Computed values

Formula & Case & Functional & Remark & Hf 4f7/2 core-level binding energy (CLBE, from the surface's pre-adsorption vacuum level, aligned to one measured peak) [eV] \\
\hline
amine-functionalized monoclinic HfO$_2$(001) bearing 3.8 bridging NH$_2$ and 3.8 bridging OH groups per square nanometer & surface Hf atom (bonded to 6 O, and to O of the adsorbate; 1.6 Å below the adsorbate-free surface's top heavy atom) beside reacted CoCp(CO)2 (turned into C7H7CoNO2 (with NH2 from the slab, on Hf)), adsorbate coverage of 0.95 per nm² & r²SCAN ΔSCF on r²SCAN+rVV10 geometries & its lab check passed, but had no case like this; the surface is metastable, as it has a lower form; its calibration, in a metal, may not carry over; other products may be lower; less sure, as electrons probably drifted into a level that the hole pulls down; less sure for a transition metal in a compound & 20.82 \\